Crystal & Case & Method & Remark & A(¹¹⁵In) principal value (smallest in magnitude) [MHz] & Indium-115 hyperfine tensor eigenvalue with the second-largest absolute value [MHz] & A(¹¹⁵In) principal value (largest in magnitude) [MHz] \\
\hline
cubic In$_2$O$_3$ & Mo on the In site, charge +1, spin 1, on the In site with 6 O at a mean 2.19 Å, about C2 symmetry, nucleus: In with 6 O at 2.17 to 2.26 Å, 3.82 Å from the atom with the most spin, mean of 2 alike & HSE06 & the isotropic part lacks core polarization & 15.3 & 15.6 & 17.6 \\
zinc-blende InP & Ga on the P site, charge 0, spin 1, about C3v symmetry, nucleus: In with 1 Ga at 2.54 Å and 3 P at 2.57 Å, 2.54 Å from the atom with the most spin & HSE06 & the ground state is unsure; the isotropic part lacks core polarization & -123 & -123 & -129 \\